r2SCAN meta-GGA gives tetragonal K2N3Br (P4/mbm, #127) a V/N of 21.4 Å³/atom.

DFT-LDA gives hexagonal NiGaO3 (P63/mmc, #194) (+1% equibiaxial strain in (11-20), other strain components zero) an average DOS within approximately ±0.2 eV of the Fermi level of 0.265 states/eV per atom, a spin polarization near EF of 97.80 % and a maximum site-projected spin moment of 0.731 μB.